{"compound": "beta-CoAl", "method": "GGA-PBEsol", "mean density of states in a window of roughly ±0.4 eV centred on EF [states/eV per atom]": 0.452}